First-principles data

At the r2SCAN level, CrHf2N3 (Immm) ((001) biaxial strain, ε = -0.75%) shows a mean atomic volume of 10.8 Å^3/atom. According to SevenNet-0 (machine-learned potential), PdTi2B2 (Cmmm) (remark: doubtful: it relaxed to a cell whose proportions differ from the given one's by over 8%) has a lowest optical-branch frequency at the BZ center (negative for an imaginary mode) of 84.57 1/cm.